Computed values

Formula & System & Functional & Remark & Change in the electron barrier on polarization switching (pointing away from the electrode minus toward it) [eV] \\
\hline
shorted metal-ferroelectric-metal structure of Pca2_1 Hf0.5Zr0.5O2(001) with Ti-terminated TiN(111) as top and bottom electrodes & 8 cation planes thick, ordered alloy, rock-salt TiN strained to fit the film, abrupt single-domain model, polarization counted from cubic fluorite, with 1/2 O added and 1/2 H added for each outermost cation at its top interface, at the top electrode & LDA on r2SCAN+rVV10 geometries & the same calculation in r2SCAN+rVV10 missed its lab check; includes any change in the interface's bonding & -0.25 \\
shorted metal-ferroelectric-metal structure of Pca2_1 HfO2(001) with Ti-terminated TiN(111) as top and bottom electrodes & 8 cation planes thick, rock-salt TiN strained to fit the film, abrupt single-domain model, polarization counted from cubic fluorite, with 1/2 F added for each outermost cation at its top interface, at the bottom electrode & LDA on r2SCAN+rVV10 geometries & the same calculation in r2SCAN+rVV10 missed its lab check; includes any change in the interface's bonding & -0.21 \\
shorted metal-ferroelectric-metal structure of Pca2_1 Hf0.5Zr0.5O2(001) with W(110) as top and bottom electrodes & 8 cation planes thick, ordered alloy, bcc W strained to fit the film, abrupt single-domain model, polarization counted from cubic fluorite, with 1/2 H added for each outermost cation at its top interface, at the bottom electrode & LDA on r2SCAN+rVV10 geometries & the same calculation in r2SCAN+rVV10 missed its lab check; includes any change in the interface's bonding & -0.44 \\
shorted metal-ferroelectric-metal structure of Pca2_1 Hf0.5Zr0.5O2(001) with Mo(110) as top and bottom electrodes & 8 cation planes thick, ordered alloy, bcc Mo strained to fit the film, abrupt single-domain model, polarization counted from cubic fluorite, with Hf in place of all the outermost cations at its top interface, at the top electrode & RPBE on r2SCAN+rVV10 geometries & the same calculation in r2SCAN+rVV10 missed its lab check; includes any change in the interface's bonding & 0.00 \\
a shorted capacitor of wurtzite Al0.67Sc0.33N (0001) between Ti-ended TiN(111) electrodes & 8 cation planes thick, ordered alloy with zigzag chains of the rarer cation, rock-salt TiN strained to fit the film, abrupt single-domain model, with Ru in place of the metal of the electrode's first plane at its top interface, at the bottom electrode & PBEsol on r2SCAN+rVV10 geometries & the same calculation in r2SCAN+rVV10 missed its lab check; the electrode is strained by up to 5.6%; an electrode reconstructed; includes any change in the interface's bonding & -0.88 \\